First-principles data

We ran r2SCAN on ordered Mg0.2Zn0.8O (R3m, no. 160) (under biaxial strain of +1% in the (0001) plane) and found that its hole effective mass m_h* harmonically averaged over directions is 0.699 m_e.

When In2Ga3AlN6 (P3m1) is calculated with PBE+D3, the hole effective mass m_h* harmonically averaged over directions is 0.398 m_e.

We ran PBE on the magnesium zinc oxide MgZn2O3 (Cm, no. 8) (+1.6% axial strain in the [100] direction) (remark: doubtful: the differences between the cells may be largely numerical noise or rounding) and found that its hole effective mass m_h* harmonically averaged over directions is 0.764 m_e.

We ran r2SCAN on gallium sesquiselenide (P6_122, no. 178) and found that its hole effective mass m_h* harmonically averaged over directions is 0.634 m_e.

We ran PBE on the lithium strontium aluminum telluride Li3SrAlTe4 (P-43m, no. 215) (under biaxial strain of -2% in the (001) plane) and found that its hole effective mass m_h* harmonically averaged over directions is 0.773 m_e, its strain energy E_s is 4.161 meV per atom and its ⟨σ_∥⟩ (tension positive) is -0.980 GPa.

When the magnesium zinc selenide Mg5ZnSe6 (R3, no. 146) is calculated with PBE, the hole effective mass m_h* harmonically averaged over directions is 0.498 m_e, the G_Hill is 16.94 GPa, the aggregate Young's modulus Y (VRH) is 45.32 GPa, the C11 is 70.88 GPa and the C12 is 37.84 GPa.

When LiGeH3O3 (Pna2_1, no. 33) is calculated with PBE+D3(BJ), the hole effective mass m_h* harmonically averaged over directions is 2.815 m_e.

When LaCuPCl (R3m, no. 160) is calculated with PBE, the hole effective mass m_h* harmonically averaged over directions is 1.621 m_e.

When In3Ga2AlN6 (Cm) is calculated with PBE, the hole effective mass m_h* harmonically averaged over directions is 0.296 m_e.

When γ-phosphorus(V) nitride (Imm2, no. 44) is calculated with PBEsol+D3(BJ) (remark: doubtful), the hole effective mass m_h* harmonically averaged over directions is 1.053 m_e.

When the lanthanum lead titanium oxide La2PbTiO6 (R-3, no. 148) is calculated with PBE+U, the hole effective mass m_h* harmonically averaged over directions is 0.952 m_e, the G_Hill is 41.87 GPa, the aggregate Young's modulus Y (VRH) is 109.1 GPa, the C11 is 195.6 GPa and the C12 is 93.31 GPa.

We ran PBEsol+D3 on Sn2GeSe6 (P-31m) and found that its hole effective mass m_h* harmonically averaged over directions is 0.382 m_e.

We ran PBEsol on PbSnTi2O6 (P4/mmm) (on the lattice of PbSnZr2O6) (remark: doubtful) and found that its hole effective mass m_h* harmonically averaged over directions is 0.485 m_e.

When SiO2 (P6222) (-1% biaxial strain in the (0001) plane) is calculated with PBEsol (remark: doubtful), the hole effective mass m_h* harmonically averaged over directions is 2.357 m_e.

We ran PBE on pre-perovskite lead(II) titanate (under biaxial strain of -0.75% in the (110) plane) and found that its hole effective mass m_h* harmonically averaged over directions is 1.237 m_e, its strain energy E_s is 0.862 meV per atom and its ⟨σ_∥⟩ (tension positive) is -1.208 GPa.

When LiBF4 (Cmcm) is calculated with PBEsol+U (remark: doubtful: it relaxed to a cell whose proportions differ from the given one's by over 8%), the hole effective mass m_h* harmonically averaged over directions is 4.508 m_e.

We ran PBE on RbGeBrI2 (Cm) (+2.4% uniaxial strain along [001]) and found that its hole effective mass m_h* harmonically averaged over directions is 0.367 m_e, its strain energy E_s is 0.789 meV per atom and its σ (uniaxial, tension positive) is 0.228 GPa.

We ran rev-vdW-DF2 on ordered Cd0.5Zn0.5Te (P3m1, no. 156) and found that its hole effective mass m_h* harmonically averaged over directions is 0.142 m_e.

When ordered MgS0.5Se0.5 (P4/mmm, no. 123) (-0.75% axial strain in the [110] direction) is calculated with PBEsol, the hole effective mass m_h* harmonically averaged over directions is 0.406 m_e, the strain energy E_s is 0.431 meV per atom and the σ (uniaxial, tension positive) is -0.960 GPa.

We ran non-SCC DFTB+LJ (tight binding) on h-BN (P63/mmc) (+0.75% uniaxial strain along [0001]) (remark: doubtful) and found that its hole effective mass m_h* harmonically averaged over directions is 0.953 m_e.

We ran PBEsol on MgZn3O4 (Pmm2) (at 10 GPa) (remark: doubtful) and found that its hole effective mass m_h* harmonically averaged over directions is 0.627 m_e.

We ran LDA on the barium strontium zirconium oxide BaSrZr2O6 (Amm2, no. 38) and found that its hole effective mass m_h* harmonically averaged over directions is 1.267 m_e.

We ran rSCAN on the barium zirconium tin oxide Ba2ZrSnO6 (P4/mmm, no. 123) (+1% biaxial (001) strain at constant perpendicular cell length) and found that its hole effective mass m_h* harmonically averaged over directions is 1.276 m_e.

When the lithium magnesium gallium oxide LiMg6GaO8 (P4/mmm, no. 123) (-1% axial strain in the [110] direction) is calculated with PBE (remark: doubtful), the hole effective mass m_h* harmonically averaged over directions is 1.335 m_e.

When ordered Al0.4Ga0.6N (R3m, no. 160) is calculated with PBEsol, the hole effective mass m_h* harmonically averaged over directions is 0.535 m_e.

When ScSbSe2Te (R3m, no. 160) is calculated with LDA, the hole effective mass m_h* harmonically averaged over directions is 0.696 m_e, the G_Hill is 23.45 GPa, the aggregate Young's modulus Y (VRH) is 58.73 GPa, the C11 is 89.09 GPa and the C12 is 29.64 GPa.

When cubic calcium difluoride (under biaxial strain of -0.5% in the (111) plane) is calculated with AM05, the hole effective mass m_h* harmonically averaged over directions is 1.944 m_e, the strain energy E_s is 0.434 meV per atom and the ⟨σ_∥⟩ (tension positive) is -0.638 GPa.

When Zn4SSe2Te (P3m1, no. 156) is calculated with GLLB-SC, the hole effective mass m_h* harmonically averaged over directions is 0.304 m_e.

We ran r2SCAN on HfSi3C4 (P3m1, no. 156) (at 15 GPa) and found that its hole effective mass m_h* harmonically averaged over directions is 2.401 m_e.

We ran LDA on Pb2CaI6 (P3m1) (+1.5% biaxial strain in the (0001) plane, other dimensions held) and found that its hole effective mass m_h* harmonically averaged over directions is 0.796 m_e, its strain energy E_s is 2.024 meV per atom and its ⟨σ_∥⟩ (tension positive) is 0.562 GPa.

We ran WC on the potassium scandium mercury fluoride KScHg2F8 (Cm, no. 8) and found that its hole effective mass m_h* harmonically averaged over directions is 2.748 m_e.

When the cesium rubidium indium fluoride Cs2RbInF6 (Fm-3m, no. 225) (-3% axial strain in the [111] direction) is calculated with PBEsol (remark: doubtful), the hole effective mass m_h* harmonically averaged over directions is 1.793 m_e.